First-principles data

According to r²SCAN, the (11-20) surface of ThAl2 (P6/mmm) (11.0 Å film) has an E<sub>vac</sub> − E<sub>F</sub> of 4.10 eV. According to r²SCAN, orthorhombic S (Cmmm) has a N(E) within ~0.2 eV of E<sub>F</sub> of 0.438 states/eV per atom and an avg. Fermi velocity v<sub>F</sub> of 15.24 10⁵ m/s. At the GGA-PBEsol level, the (11-20) face of trigonal Si<sub>3</sub>C (P3m1) (d<sub>slab</sub> = 3.4 Å) shows an E<sub>vac</sub> − E<sub>VBM</sub> of 4.63 eV. According to HSE06@PBE, orthorhombic SnGeSeTe (Pmc2<sub>1</sub>) has a calculated E<sub>gap</sub> of 0.93 eV.